Calculated properties

We ran RPBE//rev-vdW-DF2 on the dissociation of adsorbed SiH₃Cl into adsorbed SiH₃ and adsorbed Cl on the Si-terminated (011) surface of PtSi (b < a < c setting) precovered with 17.7 Pt per nm² (simulation cell of 1.58 nm² in the surface plane) (remark: a bond is so stretched that an adsorbate may be little more than its pieces; the path may rise further; only an estimate, as no saddle converged; further bonds break past the saddle) and found that its reverse barrier height, E_b,rev, from products at infinite separation on the surface is 1.18 eV. When the reaction CH3CH2OH* → CH3CHOH* + H* on Rh(111) precovered with 9.9 F per nm² (1.01 nm² cell) is calculated with rev-vdW-DF2 (remark: this method missed its lab check on clean surfaces' barriers; includes a transfer of charge that depends on the cell, and is probably overstated), the reverse barrier height, E_b,rev, from products at infinite separation on the surface is 1.22 eV. We ran r2SCAN+rVV10//rev-vdW-DF2 on the surface reaction Si₃H₈* → SiH₃SiHSiH₃* + H* on CsCl-type RuSi (110), Ru/Si-terminated, carrying 7.2 Cl per nm² beforehand (simulation cell of 0.97 nm² in the surface plane) (remark: the same calculation in rev-vdW-DF2 missed its lab check on clean surfaces' barriers; the surface itself rearranges; the layer rearranges into a higher form than its reference, and a lower one may exist; an adsorbate has partly split; an adsorbed state may be short-lived; the barrier may be too high, as the path starts above the reactants' lowest state) and found that its reverse barrier height, E_b,rev, from products at infinite separation on the surface is 0.87 eV. When O₂* → 2 O* on Me-amd-precovered Ir(111) (2.5 Me-amd nm⁻²) (1.61 nm² cell, Me-amd: N,N'-dimethylacetamidinate) is calculated with RPBE//rev-vdW-DF2, the reverse barrier height, E_b,rev, from products at infinite separation on the surface is 1.81 eV. We ran RPBE//rev-vdW-DF2 on CH₃CH₂OH* → CH₃CH₂O* + H* on Ru(0001) precovered with 5.9 CH₃/nm² (simulation cell of 1.02 nm² in the surface plane) and found that its reverse barrier height, E_b,rev, from products at infinite separation on the surface is 1.38 eV. When the splitting of surface-bound SiH₂Cl₂ into surface-bound SiHCl₂ and H on the Co/Si-terminated (100) face of CoSi already carrying 3.4 CH₂CHCH₂ adsorbates per square nanometer (simulation cell of 1.17 nm² in the surface plane) is calculated with rev-vdW-DF2 (remark: this method missed its lab check on clean surfaces' barriers; the layer rearranges into a higher form than its reference, and a lower one may exist), the reverse barrier height, E_b,rev, from products at infinite separation on the surface is 0.28 eV, the E_TS − E(gas-phase reactant) is -0.86 eV and the coverage-induced shift of the transition-state energy from its clean-surface value, both relative to the gas phase is 0.51 eV. When Si₃H₈* → SiH₃SiH₂* + SiH₃* on Si-terminated TaSi₂(101̄2) with 11.8 preadsorbed Si atoms/nm² (simulation cell of 1.53 nm² in the surface plane) is calculated with RPBE//rev-vdW-DF2, the reverse barrier height, E_b,rev, from products at infinite separation on the surface is 2.78 eV and the E_TS − E(gas-phase reactant) is 1.66 eV. We ran rev-vdW-DF2 on the elementary step Al(CH₃)₂Cl* → Al(CH₃)₂* + Cl* on NiAl(110) (Al/Ni termination, Ni precoverage 22.4 nm⁻²) (simulation cell of 0.94 nm² in the surface plane) (remark: this method missed its lab check on clean surfaces' barriers; an adsorbed state may be short-lived; the surface itself rearranges; the layer rearranges into a lower form than its reference; the layer rearranges into a higher form than its reference, and a lower one may exist) and found that its reverse barrier height, E_b,rev, from products at infinite separation on the surface is 0.28 eV. When the reaction CO* → C* + O* on Si-terminated NiSi₂(111) precovered with 15.6 Si per nm² (simulation cell of 1.15 nm² in the surface plane) is calculated with RPBE//rev-vdW-DF2 (remark: the surface itself rearranges; an adsorbed state may be short-lived; the barrier may be too high, as the path starts above the reactants' lowest state), the reverse barrier height, E_b,rev, from products at infinite separation on the surface is 1.23 eV. When the splitting of surface-bound SiHCl₃ into adsorbed SiCl₃ and one hydrogen adatom on the silicon-terminated (110) face of Mo₃Si precovered with 11.8 nitrogen atoms per square nanometer (simulation cell of 1.35 nm² in the surface plane) is calculated with RPBE//rev-vdW-DF2 (remark: the surface itself rearranges; the layer rearranges into a lower form than its reference; the layer rearranges into a higher form than its reference, and a lower one may exist; the layer has a lower arrangement that the search missed; counts from the reactant's rearranged layer; may include a further rebuilding of the surface), the reverse barrier height, E_b,rev, from products at infinite separation on the surface is 1.98 eV. We ran rev-vdW-DF2 on CH₃C(CH₂)N* dissociation to CH₃CN* and CH₂* on the Si-terminated CoSi₂(111) surface at a precoverage of 5.4 N nm⁻² (simulation cell of 1.12 nm² in the surface plane) (remark: this method missed its lab check on clean surfaces' barriers; the surface itself rearranges; the layer rearranges into a lower form than its reference; the layer has a lower arrangement that the search missed; the barrier may be too high, as the path starts above the reactants' lowest state; may include a further rebuilding of the surface; the layer is metastable) and found that its reverse barrier height, E_b,rev, from products at infinite separation on the surface is 1.12 eV. We ran RPBE//rev-vdW-DF2 on the SiH₃CH₃* → SiH₂CH₃* + H* step on Ni/Si-terminated NiSi(111) carrying 1.9 preadsorbed N,N'-dimethylacetamidinate (Me-amd) ligands per nm² (1.54 nm² cell, Me-amd: N,N'-dimethylacetamidinate) (remark: the layer rearranges into a higher form than its reference, and a lower one may exist; the search may have missed a lower arrangement of the layer) and found that its reverse barrier height, E_b,rev, from products at infinite separation on the surface is 1.49 eV. When the surface reaction of adsorbed Si₃H₈ with adsorbed F, giving adsorbed SiH₃SiH₂SiH₂ and HF, on Si-terminated tetragonal WSi₂(112) carrying 14.5 pre-adsorbed F per nm² (simulation cell of 1.24 nm² in the surface plane) is calculated with r2SCAN+rVV10//rev-vdW-DF2 (remark: the same calculation in rev-vdW-DF2 missed its lab check on clean surfaces' barriers; the surface itself rearranges; the layer rearranges into a lower form than its reference; the layer rearranges into a higher form than its reference, and a lower one may exist; the layer has a lower arrangement that the search missed; may include a further rebuilding of the surface), the reverse barrier height, E_b,rev, from products at infinite separation on the surface is 1.84 eV. When the reaction SiHCl3* → SiHCl2* + Cl* on Si-terminated IrSi(011) (axes b < a < c) precovered with 19.1 Ir per nm² (1.57 nm² cell) is calculated with rev-vdW-DF2 (remark: this method missed its lab check on clean surfaces' barriers; an adsorbed state may be short-lived; the surface itself rearranges; the saddle is mainly another motion than the bond's breaking), the reverse barrier height, E_b,rev, from products at infinite separation on the surface is 1.77 eV. When the surface reaction N(CH₃)₂(a) → CH₃NCH₂(a) + H(a) on the Si termination of NbSi₂(101̄2) in the presence of 13.7 preadsorbed Si atoms per nm² (simulation cell of 1.53 nm² in the surface plane) is calculated with RPBE//rev-vdW-DF2 (remark: the surface itself rearranges; the layer rearranges into a lower form than its reference; the layer has a lower arrangement that the search missed), the reverse barrier height, E_b,rev, from products at infinite separation on the surface is 1.00 eV. When N₂O* → NO* + N* on Mo(110) precovered with 2.9 (CH₃)₃CN/nm² (simulation cell of 1.75 nm² in the surface plane) is calculated with optB88-vdW//rev-vdW-DF2 (remark: the same calculation in rev-vdW-DF2 missed its lab check on clean surfaces' barriers), the reverse barrier height, E_b,rev, from products at infinite separation on the surface is 2.66 eV and the E_TS − E(gas-phase reactant) is -2.41 eV. When the reaction Rh(Me-amd)(CO)* → Rh(Me-amd)* + CO* on Si-terminated MnP-type RhSi(011) (axes b < a < c) precovered with 15.2 Si per nm² (1.58 nm² cell, Me-amd: N,N'-dimethylacetamidinate) is calculated with r2SCAN+rVV10//rev-vdW-DF2 (remark: the same calculation in rev-vdW-DF2 missed its lab check on clean surfaces' barriers; the surface itself rearranges; the barrier may be far too high, as the path may not begin at the reactant's lowest pose), the reverse barrier height, E_b,rev, from products at infinite separation on the surface is 0.49 eV.